Simulation summary

- SrNiO3 (P63mc), (10-10) surface, 18.5 Å film: r2SCAN+rVV10 ionization potential (IP) 4.49 eV
- NaCl-type sodium hydride, (001) face, 14.3 Å film: r2SCAN+D3(BJ) ionization potential (IP) 4.42 eV
- SiSn (Fmmm), (001) surface, 5.5 Å film, hydrogen-capped: PBEsol ionization potential (IP) 4.89 eV
- Al2O3 (P21/c), (010) surface, 12.0 Å film: mBEEF ionization potential (IP) 7.77 eV
- anatase TiO2 (I41/amd), (110) surface, 6.7 Å film: r2SCAN ionization potential (IP) 6.81 eV [experimental value: TiO2 (anatase, I41/amd): ionisation energy 7.3 eV (valence band maximum relative to vacuum)]
- tetragonal TaHfScO6 (P42nm, tetragonal), (100) face, 4.8 Å film: HSEsol ionization potential (IP) 8.88 eV
- Pb4SSe2Te (P4/mmm), (110) surface, 15.4 Å film: r2SCAN ionization potential (IP) 4.41 eV
- Al2Si2O7, (010) surface slab, about 12 Å thick (on the ordered crystal's own axes): LDA ionization potential (IP) 7.86 eV